According to r2SCAN, Cr1 Ni3 Sb4 (P-3m1, No. 164) (remark: the magnetic order is undecided) has a largest atomic moment of 3.36 μB, a magnetisation of 0.30 T, a size of the spin polarisation at Fermi level of 12 % and a lead of parallel spins over the best other order of 2 meV per magnetic atom.